crystal	space group	system	method	surface energy [J/m2]
L12 PtNi3	Pm-3m	(111) surface, 4.2 Å film	GGA-PBEsol	2.1